First-principles data

Calculations on the step 1,3-cyclohexadiene* → cyclo[CH₂CHCHCHCHCH]* + H* on Ru(0001) bearing a precoverage of 7.9 CO per nm² (1.02 nm² cell, chd: 1,3-cyclohexadiene) with harmonic transition-state theory on RPBE//rev-vdW-DF2 (remark: any barrier to entering the layer is left out; may be too fast, as any rise to the separated fragments isn't counted) yield a log10(reaction probability per collision from the gas) at 300 °C, site blocking by the layer ignored of -18.8.
Calculations on the dissociation of adsorbed CH₃OH to adsorbed CH₂OH and H on Mo(110) with 2.3 preadsorbed acetylacetonate ligands per nm² (1.75 nm² cell, acac: acetylacetonate) with harmonic transition-state theory on optB88-vdW//rev-vdW-DF2 (remark: the same calculation in rev-vdW-DF2 missed its lab check on clean surfaces' barriers; the layer has a lower arrangement that the search missed; the barrier may be too high, as the path starts above the reactants' lowest state; any barrier to entering the layer is left out) yield a log10(reaction probability per collision from the gas) at 300 °C, site blocking by the layer ignored of -7.2.
With harmonic transition-state theory on r2SCAN+rVV10//rev-vdW-DF2, we obtain for the reaction chd* → cyclo[CH2CHCHCHCHCH]* + H* on Ir(111) precovered with 1.9 hfac per nm² (1.61 nm² cell, chd: 1,3-cyclohexadiene, hfac: hexafluoroacetylacetonate) (remark: the same calculation in rev-vdW-DF2 missed its lab check on clean surfaces' barriers; any barrier to entering the layer is left out; may be too fast, as any rise to the separated fragments isn't counted) a log10(reaction probability per collision from the gas) at 300 °C, site blocking by the layer ignored of 0.0.
Calculations on the reaction O2* → 2 O* on Rh(211) precovered with 1.7 acac per nm² (1.78 nm² cell, acac: acetylacetonate) with harmonic transition-state theory on optB88-vdW//rev-vdW-DF2 (remark: the same calculation in rev-vdW-DF2 missed its lab check on clean surfaces' barriers; any barrier to entering the layer is left out) yield a log10(reaction probability per collision from the gas) at 300 °C, site blocking by the layer ignored of 0.0.